crystal  symmetry  method  remark  result
orthorhombic ZrV<sub>5</sub>  Cmmm  MACE-MPA-0 (machine-learned potential)  without LO-TO splitting  highest-frequency Γ mode without LO–TO splitting 248 cm-1
orthorhombic MnRhPtNi  Pmmm  LDA  -  DOS within ~0.2 eV of E<sub>F</sub> 1.165 states/eV per atom; ⟨v<sub>F</sub>⟩ 2.784 10⁵ m/s; DOS spin polarization near E<sub>F</sub> 38.71 %; largest local magnetic moment (spin contribution) 3.068 μB
cubic FrKLaAgCl<sub>6</sub>  F-43m  PBEsol  -  lowest optical-branch frequency at the BZ center (negative for an imaginary mode) -53.02 cm-1; orientationally averaged electronic relative permittivity ε<sub>r</sub>,∞ 3.214; spectral reflectance at 589 nm 10.08 %; RI at 589 nm 1.930; extinction coefficient at 589 nm 0.000; RI at 193 nm 1.789
trigonal PtCu<sub>3</sub>Al<sub>6</sub>  P3m1  r2SCAN  -  enthalpy of formation -0.43 eV per atom